DFT results

Calculations on EtNH2 adsorbed on Si(111), with one H on each top Si atom (undissociated, 0.87 molecules/nm²) with r²SCAN+rVV10 yield a minimum non-bonding H···H separation, adsorbate to surface of 2.29 Å and a maximum change in C–H bond length upon adsorption of 0.011 Å.